Computed values

the transition state of the gas-phase protolysis Rh(cod)Cp + PH3 → Rh(PH2)(cod) + CpH, singlet path; cod: 1,5-cyclooctadiene by ωB97X-D3(BJ) => breaking Rh–C bond length 2.29 Å, MBO of the breaking Rh–C bond 0.67, breaking H–P bond length 1.71 Å, MBO of the breaking H–P bond 0.46, incipient Rh–P bond distance 2.28 Å, Mayer bond order of the forming Rh-P bond 0.83